crystal & space group & case & theory & calculated band gap [eV] \\
\hline
N₄TaW₃ & No. 38 & - & r²SCAN & 0.00 \\
GaI₄In₂Na & No. 10 & +0.75% axial strain in the [001] direction & r²SCAN & 1.57 \\